Computed values

- interstitial H in amorphous In-Sn oxide (In:Sn = 1:1), mean over sites, Fermi level at the conduction band minimum, against ½H2: HSE06 (relaxed in HSE06) (remark: a learned potential made the glass; not checked against measurements) formation energy (charge +1) -1.26 eV, formation energy (charge -1, counting only the hydride at -1) 1.67 eV
- titanium carbosilicide (Ti3SiC2) (P63/mmc), Pt diffusing by the vacancy mechanism, substitutional on the Si site, paired with V_Si: RPBE on r²SCAN geometries (remark: not checked against measurements) solute-vacancy binding energy (positive if they attract) 0.01 eV